Simulation summary

According to r2SCAN, Rb2NaZrOF5 in #107 has a per-atom electron population of the occupied F(2p) states of 5.7 and a band center ε_2p − E_VBM of occupied F states of -3.02 eV.
According to r2SCAN shifted to the HSE06 gap, chalcopyrite BeSnP2 has a theoretical optical absorption onset relative to E_g of 0.94 eV, a photon energy hν at the 10 per micron onset of direct absorption of 2.89 eV, an absorption coefficient at 589 nm from direct transitions of 0.014 per μm and an ideal solar cell efficiency for a 0.5 μm thick absorber with direct absorption only of 6.7 %.
At the r2SCAN level, Zr3Zn2Al in #65 shows a real dielectric function ε_1(633 nm) of 1.3 and an ε_2 at 633 nm of 26.
According to r2SCAN, K3LuB24 in #38 has an interband ε_2 at 3 eV of 5.3 and an interband ε_2 at 5 eV of 6.4.
At the r2SCAN+U level, ZnMn4O8 in #166 shows an electric field gradient V_zz at Zn of -3.86 ×10²¹ V/m², a Zn-site field-gradient asymmetry parameter of 0.00, a magnitude of the Zn quadrupole coupling constant of 11.4 MHz and a position of the highest-frequency peak in the zinc NQR spectrum of 3.42 MHz.
At the r2SCAN+U level, RaWF6 in #12 shows an electron DOS mass m_de of 19 mₑ, an effective density of states for electrons at T = 300 K of 2.1e+21 cm^-3, an energy offset of the next same-spin conduction band of 2.03 eV, a separation between the spin-up and spin-down conduction band minima of 1.00 eV, a hole effective mass m_p* of 31 mₑ and a density of states effective mass of holes of 23 mₑ.
At the r2SCAN level, RhPdPtSb in #129 shows a per-atom electron population of the occupied Sb(5s) states of 1.5, a normalized first moment of the occupied Sb 5s projected density of states about E_F of -10.81 eV, a per-atom electron population of the occupied Sb(5p) states of 3.1 and a normalized first moment of the occupied Sb 5p projected density of states about E_F of -5.13 eV.
At the r2SCAN level, LaPd2Bi in #194 shows a 400–700 nm absorption cross section per volume of a sphere in water in the small-particle limit of 15 μm²/μm³ and a 700–1350 nm absorption cross section per volume of a sphere in water in the small-particle limit of 9.7 μm²/μm³.
At the r2SCAN shifted to the HSE06 gap level, PbBrF in P4/nmm shows a n_∞ of 2.17, a high-frequency dielectric constant of 4.73, an index of refraction at 589 nm of 2.26, an optical birefringence (λ → ∞) of 0.170, a birefringence at 589 nm of 0.198 and an Abbe number (ν_d) of 20.
At the r2SCAN level, CsUO3F in P21/m shows a hole effective mass along b of 3.2 mₑ and an effective hole mass parallel to a of 6.4 mₑ.
According to r2SCAN, Li3Tb2TmSe6 in #12 has a minimum lithium–selenium bond distance d_min of 2.82 Å, a minimum thulium–selenium bond distance d_min of 2.82 Å and a minimum terbium–selenium bond distance d_min of 2.86 Å.
At the r2SCAN level, TaCoRh in P63/mmc shows a bulk modulus B of 251 GPa.